DFT results

crystal & symmetry & system & functional & electronic density of states near the Fermi level (within about 0.2 eV) [states/eV per atom] \\
\hline
trigonal SrCaCu$_{2}$P$_{2}$ & P$\bar{3}$m1, No. 164 & - & DFT (r2SCAN) & 0.092 \\
cubic Ti$_{3}$Te & Pm$\bar{3}$m, No. 221 & (1 1 1) surface plane, thickness t = 7.1 Å & mBEEF & 1.466 \\
monoclinic Nb$_{2}$TiSe$_{6}$ & C2/m, No. 12 & ultrathin sheet, number of layers: 2 & rVV10 & 0.637 \\
tetragonal CaPd$_{4}$Sn$_{2}$ & I4/mcm, No. 140 & (1 0 1) surface plane, thickness t = 5.8 Å & DFT-PBEsol & 0.420 \\
orthorhombic Ir$_{2}$Ni & Immm, No. 71 & (0 1 0) surface plane, thickness t = 12.9 Å & rev-vdW-DF2 & 1.303 \\
Hf5NbFe4 & P4/mmm & - & TM & 0.434 \\
monoclinic BaCaCuO$_{3}$ & C2/m, No. 12 & (1 0 0) surface plane, thickness t = 6.2 Å & DFT-PBEsol & 0.110 \\
monoclinic Ti$_{4}$AlSb & C2/m, No. 12 & (1 1 0) surface plane, thickness t = 13.6 Å & vdW-DF2 & 1.238 \\